Simulation summary

Q: What does DFT (r2SCAN) give for cubic Ag$_3$SbO$_4$(100) (space group P-43n, no. 218)?
A: The surface energy γ is 0.42 J/m2.

Task: estimate the r2SCAN+rVV10 result for tetragonal Cr$_2$CuO$_4$(211) (space group I4$_1$/amd, no. 141) (remark: may be polar).
Answer: surface energy γ 1.84 J/m2

Task: estimate the r2SCAN+U+rVV10 result for trigonal MoNa$_3$Cl$_6$(0001) (space group P-31c, no. 163).
Answer: surface energy γ 0.26 J/m2

Task: estimate the DFT (r2SCAN) result for the (010) surface of MnPd2 (space group Cmmm).
Answer: surface energy γ 1.72 J/m2